r2SCAN+rVV10 predicts that TaCo3CuAs4 in Pm, #6 has a formation enthalpy of -0.25 eV atom⁻¹.

r2SCAN+U gives FeO (iron monoxide) in C2/c, #15 a ρ_calc of 5.80 g/cc and a formation energy with respect to competing phases of 18 meV atom⁻¹. In experiments on FeO (wüstite, Fm-3m), the density is 5.9 g/cm³.

r2SCAN gives Ca2SnPF3 in P-3m1 a formation enthalpy of -2.93 eV atom⁻¹.

r2SCAN+rVV10 predicts that GeWTe3 in P-1, #2 has a cell volume per atom of 27.6 Å³/atom.

r2SCAN gives GeRuSiO6 in P21 a cell volume per atom of 11.0 Å³/atom.

r2SCAN predicts that WGa in I4/mmm, #139 has a magnetization M of 0.00 μB per atom.

r2SCAN+rVV10 gives MnGaAlTe3Se in Pmn21, #31 a ρ_calc of 4.94 g/cc, a formation energy with respect to competing phases of 40 meV atom⁻¹ and a cohesion energy of 3.49 eV atom⁻¹.

PBEsol gives CrMnIr4 in Pmmn, #59 (remark: the magnetic order is undecided) a largest local moment of 2.05 Bohr magnetons, a saturation magnetization of 0.13 T and a modulus of the electron spin polarization P(EF) of 8 %.

r2SCAN gives Y2In3N5 in R3m, #160 a formation enthalpy of -0.51 eV atom⁻¹.

r2SCAN predicts that the (001) surface of Th2Fe3Pd15 in P4/mmm (another cut) has a surface energy σ of 1.78 J/m^2.

r2SCAN predicts that the (20-23) surface plane of VN (vanadium(III) nitride) in P63/mmc, #194 has a surface energy σ of 3.02 J/m^2.

r2SCAN gives AgBI4 in I-4 a modulus of elasticity in shear of 6 GPa and an elastic modulus (E) of 14 GPa.